Simulation summary

crystal & symmetry & functional & remark & excess enthalpy over a mechanical mixture of F-43m AlP and F-43m AlSb [meV per atom] \\
\hline
Al4SbP3 & P-43m & DFT (PBE) & doubtful: it includes the strain energy of another functional's geometry & 62.38 \\